Computed values

SnO2 (P42/mnm) heavily doped with V to 1.1×10²¹ cm⁻³ (4.17% substitution of Sn), periodic dopants in the neutral charge state, lattice vectors of the r2SCAN-relaxed undoped host, spin-orbit effects omitted / TASK on r2SCAN geometries (remark: not checked against measurements) / average energy of the spin-majority V d-derived level within the conduction band, referenced to the valence-band maximum 4.57 eV / bottom of the V d level in the majority-spin channel of the conduction band, relative to the valence band maximum 4.10 eV / top of the spin-majority V d-derived band in the CB, measured from the VBM 5.03 eV / fractional occupation of the majority-spin V d level in the CB 0.0 % / share on V of the majority-spin V d level in the conduction band 57 %